With rVV10, we obtain for trigonal Se1 Sn1 Te1 (P3m1) (remark: doubtful: it includes the strain energy of another functional's geometry) an E_form of -0.14 eV per atom. Calculations on monoclinic Ge3 N2 P2 (Pm) with r²SCAN (remark: doubtful: it includes the strain energy of another functional's geometry) yield an E_form of 0.17 eV per atom. Calculations on monoclinic Ge5 Hf1 Si4 (Cm) with TPSS (remark: doubtful: it includes the strain energy of another functional's geometry) yield an E_form of 0.18 eV per atom. With PET-MAD-S 1.6+D3(BJ) (machine-learned potential), we obtain for Hg4SeTe3 (R3m) an E_form of -0.19 eV per atom. Calculations on In4B4As3P5 (Pmm2) with PET-MAD-S 1.6 (machine-learned potential) yield an E_form of 0.01 eV per atom. Calculations on rhombohedral Al1 Ga2 O6 Sc1 (R3) with MACE-MPA-0 (machine-learned potential) yield an E_form of -2.67 eV per atom. With LDA, we obtain for BaSrOSe (P4/mmm) an E_form of -2.19 eV per atom. With SevenNet-0 (machine-learned potential), we obtain for trigonal In3 P4 Tl1 (P3m1) an E_form of -0.10 eV per atom. With GGA-PBEsol, we obtain for cubic Au1 Ga1 Sc1 Y1 (F-43m) an E_form of -0.71 eV per atom. With r²SCAN, we obtain for trigonal Al6 Cu2 Pt1 (P-3m1) (remark: doubtful: it includes the strain energy of another functional's geometry) an E_form of -0.47 eV per atom. With PET-OMat-S (machine-learned potential), we obtain for Hf4TiC5 (Immm) an E_form of -0.95 eV per atom. With GGA-PBEsol, we obtain for tetragonal N3 Nb2 Ti1 (I4/mmm) an E_form of -1.46 eV per atom. With LAK, we obtain for La3TiAl2O9 (P4/mmm) (remark: doubtful: it includes the strain energy of another functional's geometry) an E_form of -3.59 eV per atom. With MACE-MPA-0 (machine-learned potential), we obtain for BaCu2O2 (I41/amd) an E_form of -1.43 eV per atom. Calculations on monoclinic Ge1 Si3 Zr4 (P2/m) with GGA-PBEsol yield an E_form of -0.65 eV per atom. With r²SCAN, we obtain for monoclinic Al2 As1 P1 (Cm) (remark: doubtful: it includes the strain energy of another functional's geometry) an E_form of -0.69 eV per atom.